With harmonic transition-state theory on rev-vdW-DF2, we obtain for the reaction tmm* → CH2CCH2* + CH2* on Al-terminated NiAl(100) (tmm: trimethylenemethane) (remark: this method missed its lab check on barriers) a log10(k<sub>f</sub>/s⁻¹) at 200 °C of -7.3, a log10(k<sub>f</sub>/s⁻¹) at 300 °C of -3.7, a log10(k<sub>f</sub>/s⁻¹) at 400 °C of -1.1 and a log10 k<sub>b</sub> (s⁻¹ per site, unit coverages) at 300 °C of -2.9.
Calculations on decomposition of adsorbed (CH₃)₂NNH₂ to adsorbed N(CH₃)₂ and adsorbed NH₂ on Rh(111) with 9.9 preadsorbed F atoms per nm² (1.01 nm² of surface per periodic cell) with harmonic transition-state theory on rev-vdW-DF2 (remark: this method missed its lab check on clean surfaces' barriers; the barrier may be too high, as the path starts above the reactants' lowest state; may be too fast, as any rise to the separated fragments isn't counted) yield a log10(k<sub>f</sub>/s⁻¹) at 200 °C of -1.3, a log10(k<sub>f</sub>/s⁻¹) at 300 °C of 1.0 and a log10(k<sub>f</sub>/s⁻¹) at 400 °C of 2.7.
Calculations on H loss from adsorbed AlH(CH<sub>3</sub>)<sub>2</sub> to give Al(CH<sub>3</sub>)<sub>2</sub>* and H* on the Al/Rh termination of RhAl(110) in the presence of preadsorbed Rh (15.8 atoms nm⁻²) (1.01 nm² cell) with harmonic transition-state theory on r2SCAN+rVV10//rev-vdW-DF2 (remark: the same calculation in rev-vdW-DF2 missed its lab check on clean surfaces' barriers; a bond is so stretched that an adsorbate may be little more than its pieces; a pose with a barely broken bond is lower; an adsorbed state may be short-lived; it may split as it lands) yield a log10(k<sub>f</sub>/s⁻¹) at 200 °C of 11.6, a log10(k<sub>f</sub>/s⁻¹) at 300 °C of 11.9 and a log10(k<sub>f</sub>/s⁻¹) at 400 °C of 12.1.
Calculations on the reaction SiH3N(CH3)2* → N(CH3)2* + SiH3* on Ru/Si-terminated CsCl-type RuSi(110) precovered with 2.1 tmm per nm² (0.97 nm² cell, tmm: trimethylenemethane) with harmonic transition-state theory on optB88-vdW//rev-vdW-DF2 (remark: the same calculation in rev-vdW-DF2 missed its lab check on clean surfaces' barriers; an adsorbed state may be short-lived; it may split as it lands; the layer rearranges into a higher form than its reference, and a lower one may exist; only an estimate, as no saddle converged; may be too fast, as any rise to the separated fragments isn't counted) yield a log10(k<sub>f</sub>/s⁻¹) at 200 °C of -5.1, a log10(k<sub>f</sub>/s⁻¹) at 300 °C of -2.1 and a log10(k<sub>f</sub>/s⁻¹) at 400 °C of 0.1.
With harmonic transition-state theory on rev-vdW-DF2, we obtain for the reaction of adsorbed MeCp with adsorbed O to give cyclo[C(CH<sub>2</sub>)CHCHCHCH]* and OH* on Ir(100) (remark: this method missed its lab check on barriers; the barrier may be too low, as DFT didn't follow the whole path) a base-10 logarithm of the per-site forward rate constant in s⁻¹ at 200 °C and unit coverages of 6.1, a base-10 logarithm of the per-site forward rate constant in s⁻¹ at 300 °C and unit coverages of 7.1, a base-10 logarithm of the per-site forward rate constant in s⁻¹ at 400 °C and unit coverages of 7.9 and a log10 k<sub>b</sub> (s⁻¹ per site, unit coverages) at 300 °C of 3.7.
Calculations on the reaction CH3OH* + I* → CH3O* + HI* on Mo(111) with harmonic transition-state theory on optB88-vdW//rev-vdW-DF2 (remark: the same calculation in rev-vdW-DF2 missed its lab check on barriers) yield a base-10 logarithm of the per-site forward rate constant in s⁻¹ at 200 °C and unit coverages of 0.4, a base-10 logarithm of the per-site forward rate constant in s⁻¹ at 300 °C and unit coverages of 2.6, a base-10 logarithm of the per-site forward rate constant in s⁻¹ at 400 °C and unit coverages of 4.2 and a log10 k<sub>b</sub> (s⁻¹ per site, unit coverages) at 300 °C of 13.1.
Calculations on the reaction ScBr* → Sc* + Br* on Sc/Si-terminated ScSi(010) (axes c < a < b) with harmonic transition-state theory on RPBE//rev-vdW-DF2 yield a log10(k<sub>f</sub>/s⁻¹) at 200 °C of 6.1, a log10(k<sub>f</sub>/s⁻¹) at 300 °C of 7.2, a log10(k<sub>f</sub>/s⁻¹) at 400 °C of 8.0 and a log10 k<sub>b</sub> (s⁻¹ per site, unit coverages) at 300 °C of 11.3.
With harmonic transition-state theory on RPBE//rev-vdW-DF2, we obtain for CoH(PF<sub>3</sub>)<sub>2</sub>* → Co(PF<sub>3</sub>)<sub>2</sub>* + H* on Co/Si-terminated CoSi<sub>2</sub>(110) a log10(k<sub>f</sub>/s⁻¹) at 200 °C of 9.8, a log10(k<sub>f</sub>/s⁻¹) at 300 °C of 10.4, a log10(k<sub>f</sub>/s⁻¹) at 400 °C of 10.9 and a log10 k<sub>b</sub> (s⁻¹ per site, unit coverages) at 300 °C of 11.3.
Calculations on the reaction TiF<sub>4</sub>* + SiCl<sub>3</sub>* → TiF<sub>3</sub>* + SiCl<sub>3</sub>F* on TiSi<sub>2</sub>(131) (C54) with a mixed Si/Ti termination (axis convention a < b < c) with harmonic transition-state theory on r2SCAN+rVV10//rev-vdW-DF2 (remark: the same calculation in rev-vdW-DF2 missed its lab check on barriers; further bonds break past the saddle) yield a base-10 logarithm of the per-site forward rate constant in s⁻¹ at 200 °C and unit coverages of -1.7, a base-10 logarithm of the per-site forward rate constant in s⁻¹ at 300 °C and unit coverages of 0.8, a base-10 logarithm of the per-site forward rate constant in s⁻¹ at 400 °C and unit coverages of 2.5 and a log10 k<sub>b</sub> (s⁻¹ per site, unit coverages) at 300 °C of 10.0.
Calculations on the reaction Mo(N(CH3)2)4* → Mo(N(CH3)2)3* + N(CH3)2* on Si-terminated tetragonal MoSi2(112) precovered with 4.8 CH3 per nm² (1.65 nm² cell) with harmonic transition-state theory on rev-vdW-DF2 (remark: this method missed its lab check on clean surfaces' barriers; the surface itself rearranges; the layer rearranges into a higher form than its reference, and a lower one may exist; DFT didn't follow the whole path; may be too fast, as any rise to the separated fragments isn't counted) yield a log10(k<sub>f</sub>/s⁻¹) at 200 °C of -16.0, a log10(k<sub>f</sub>/s⁻¹) at 300 °C of -11.6, a log10(k<sub>f</sub>/s⁻¹) at 400 °C of -8.6 and a decadic logarithm of the reactive sticking coefficient at 300 °C in the absence of blocking by the layer of -24.3.
With harmonic transition-state theory on rev-vdW-DF2, we obtain for the reaction Ru(cymene)(chd)* + O* → Ru(cymene)* + cyclo[CH(O)CH2CH2CHCHCH]* on Ru(10-15) (chd: 1,3-cyclohexadiene, cymene: p-cymene) (remark: this method missed its lab check on barriers; an adsorbate's ring lies on the surface, and has nearly left its metal; the barrier may be far too high, as the path may not begin at the reactant's lowest pose; only an estimate, as no saddle converged) a base-10 logarithm of the per-site forward rate constant in s⁻¹ at 200 °C and unit coverages of -3.9, a base-10 logarithm of the per-site forward rate constant in s⁻¹ at 300 °C and unit coverages of -0.8, a base-10 logarithm of the per-site forward rate constant in s⁻¹ at 400 °C and unit coverages of 1.4 and a log10 k<sub>b</sub> (s⁻¹ per site, unit coverages) at 300 °C of 5.5.
With harmonic transition-state theory on optB88-vdW//rev-vdW-DF2, we obtain for the reaction W(C6H6)2* → W(cyclo[CCHCHCHCHCH])(C6H6)* + H* on W(110) (remark: the same calculation in rev-vdW-DF2 missed its lab check on barriers) a log10(k<sub>f</sub>/s⁻¹) at 200 °C of 6.7, a log10(k<sub>f</sub>/s⁻¹) at 300 °C of 7.7, a log10(k<sub>f</sub>/s⁻¹) at 400 °C of 8.4 and a log10 of the probability of reaction per surface impingement from the gas at 300 °C of 0.0.
With harmonic transition-state theory on RPBE//rev-vdW-DF2, we obtain for the reaction Ni(tmeda)(C2H5)Cl* → Ni(tmeda)(C2H4)Cl* + H* on Al-terminated Ni2Al3(10-11) (tmeda: tetramethylethylenediamine) (remark: a bond is so stretched that an adsorbate may be little more than its pieces; a pose with a barely broken bond is lower; further bonds break past the saddle) a log10(k<sub>f</sub>/s⁻¹) at 200 °C of -2.5, a log10(k<sub>f</sub>/s⁻¹) at 300 °C of 0.2 and a log10(k<sub>f</sub>/s⁻¹) at 400 °C of 2.1.
Calculations on the PtF<sub>6</sub>* + Si* → PtF<sub>5</sub>* + SiF* step on the (111) surface of Pt with harmonic transition-state theory on r2SCAN+rVV10//rev-vdW-DF2 (remark: the same calculation in rev-vdW-DF2 missed its lab check on barriers; the saddle is only one stage's, and another may be higher; a lower minimum lies just before the saddle; DFT didn't follow the whole path) yield a base-10 logarithm of the per-site forward rate constant in s⁻¹ at 200 °C and unit coverages of 12.4, a base-10 logarithm of the per-site forward rate constant in s⁻¹ at 300 °C and unit coverages of 12.4 and a base-10 logarithm of the per-site forward rate constant in s⁻¹ at 400 °C and unit coverages of 12.4.
Calculations on the Ni(111)-mediated cleavage BH<sub>2</sub>OCH(CH<sub>2</sub>N(CH<sub>3</sub>)<sub>2</sub>)(CH<sub>3</sub>)_ads → dmap_ads + BH<sub>2</sub>_ads (dmap: 1-dimethylamino-2-propoxide) with harmonic transition-state theory on optB88-vdW//rev-vdW-DF2 (remark: the same calculation in rev-vdW-DF2 missed its lab check on barriers; a lower, chelated state may have been missed) yield a log10(k<sub>f</sub>/s⁻¹) at 200 °C of 1.9, a log10(k<sub>f</sub>/s⁻¹) at 300 °C of 3.8 and a log10(k<sub>f</sub>/s⁻¹) at 400 °C of 5.2.
With harmonic transition-state theory on RPBE//rev-vdW-DF2, we obtain for the reaction ScCp3* → ScCp2* + (Cp)* on Al/Sc-terminated Al3Sc(111) precovered with 15.3 Al per nm² (2.03 nm² cell) (remark: the surface itself rearranges; the layer rearranges into a higher form than its reference, and a lower one may exist; only an estimate, as no saddle converged; may be too fast, as any rise to the separated fragments isn't counted) a log10(k<sub>f</sub>/s⁻¹) at 200 °C of 3.5, a log10(k<sub>f</sub>/s⁻¹) at 300 °C of 5.0, a log10(k<sub>f</sub>/s⁻¹) at 400 °C of 6.0 and a log10 of the probability of reaction per surface impingement from the gas at 300 °C of -13.4.
With harmonic transition-state theory on r2SCAN+rVV10//rev-vdW-DF2, we obtain for Al(C<sub>2</sub>H<sub>5</sub>)<sub>2</sub>Cl* → Al(C<sub>2</sub>H<sub>5</sub>)<sub>2</sub>* + Cl* on D0₂₃-ZrAl<sub>3</sub>(110), Al-terminated (remark: the same calculation in rev-vdW-DF2 missed its lab check on barriers; a reactant or product has no intact minimum) a log10(k<sub>f</sub>/s⁻¹) at 200 °C of 10.9, a log10(k<sub>f</sub>/s⁻¹) at 300 °C of 11.2, a log10(k<sub>f</sub>/s⁻¹) at 400 °C of 11.4 and a log10 of the probability of reaction per surface impingement from the gas at 300 °C of 0.0.
Calculations on the surface reaction SiH<sub>2</sub>I<sub>2</sub>* → SiHI<sub>2</sub>* + H* over CoSi(100) (Co/Si termination) at a Me-amd coverage of 3.2 per nm² (1.56 nm² cell, Me-amd: N,N'-dimethylacetamidinate) with harmonic transition-state theory on rev-vdW-DF2 (remark: this method missed its lab check on clean surfaces' barriers; it may split as it lands; the layer has a lower arrangement that the search missed; the barrier may be too low, as DFT didn't follow the whole path) yield a log10(k<sub>f</sub>/s⁻¹) at 200 °C of 7.5, a log10(k<sub>f</sub>/s⁻¹) at 300 °C of 8.3 and a log10(k<sub>f</sub>/s⁻¹) at 400 °C of 8.9.
With harmonic transition-state theory on RPBE//rev-vdW-DF2, we obtain for the splitting of surface-bound OH into adsorbed hydrogen and oxygen atoms on Hf/N-terminated HfN(100) (remark: the barrier may be too low, as DFT didn't follow the whole path) a log10(k<sub>f</sub>/s⁻¹) at 200 °C of -3.9, a log10(k<sub>f</sub>/s⁻¹) at 300 °C of -1.2, a log10(k<sub>f</sub>/s⁻¹) at 400 °C of 0.7 and a log10 k<sub>b</sub> (s⁻¹ per site, unit coverages) at 300 °C of -1.5.
Calculations on the splitting of adsorbed CH<sub>2</sub> into adsorbed CH and one hydrogen adatom on the silicon-terminated (210) face of HfSi (axis lengths b < c < a) with harmonic transition-state theory on rev-vdW-DF2 (remark: this method missed its lab check on barriers) yield a log10(k<sub>f</sub>/s⁻¹) at 200 °C of 3.9, a log10(k<sub>f</sub>/s⁻¹) at 300 °C of 5.5, a log10(k<sub>f</sub>/s⁻¹) at 400 °C of 6.6 and a log10 k<sub>b</sub> (s⁻¹ per site, unit coverages) at 300 °C of 6.9.
Calculations on the reaction H2* → 2 H* on Al/Ir-terminated IrAl(110) precovered with 11.7 H per nm² (1.02 nm² cell) with harmonic transition-state theory on optB88-vdW//rev-vdW-DF2 (remark: the same calculation in rev-vdW-DF2 missed its lab check on clean surfaces' barriers) yield a log10(k<sub>f</sub>/s⁻¹) at 200 °C of -1.2, a log10(k<sub>f</sub>/s⁻¹) at 300 °C of 0.6, a log10(k<sub>f</sub>/s⁻¹) at 400 °C of 1.9, a log10 k<sub>b</sub> (s⁻¹ per site, unit coverages) at 300 °C of -2.3 and a decadic logarithm of the reactive sticking coefficient at 300 °C in the absence of blocking by the layer of -10.9.
Calculations on WOCl<sub>4</sub>(ads) → WOCl<sub>3</sub>(ads) + Cl(ads) on WSi<sub>2</sub>(112) (tetragonal, Si termination, W precoverage 18.5 nm⁻²) (1.24 nm² cell) with harmonic transition-state theory on RPBE//rev-vdW-DF2 (remark: an adsorbed state may be short-lived; it may split as it lands; the layer is metastable; may be too fast, as any rise to the separated fragments isn't counted; further bonds break past the saddle) yield a log10(k<sub>f</sub>/s⁻¹) at 200 °C of 13.0, a log10(k<sub>f</sub>/s⁻¹) at 300 °C of 13.1 and a log10(k<sub>f</sub>/s⁻¹) at 400 °C of 13.1.
With harmonic transition-state theory on RPBE//rev-vdW-DF2, we obtain for Si<sub>3</sub>H<sub>8</sub>* → SiH<sub>3</sub>SiH<sub>2</sub>* + SiH<sub>3</sub>* on PF<sub>3</sub>-precovered (2.6 nm⁻²) Ni/Si-terminated NiSi(111) (1.16 nm² cell) (remark: an adsorbed state may be short-lived; the layer rearranges into a higher form than its reference, and a lower one may exist; a lower path, on which other bonds change too, may exist; the reactant is unbound in this method, so this means little) a log10(k<sub>f</sub>/s⁻¹) at 200 °C of -4.9, a log10(k<sub>f</sub>/s⁻¹) at 300 °C of -2.1 and a log10(k<sub>f</sub>/s⁻¹) at 400 °C of -0.1.